First-principles data

According to r2SCAN+U+rVV10, Mn2O3 (Cc, monoclinic) has a calculated bandgap of 0.06 eV. In the lab, Mn2O3 (ζ, perovskite, P-1) shows a band gap of 0.45 eV (direct).
According to r2SCAN+rVV10, KNaNbOF5 (P4/nmm, tetragonal) has a ρ of 3.02 g/cm3, an energy relative to the most stable decomposition products of 17 meV per atom and a cohesive energy per atom of 5.04 eV/atom.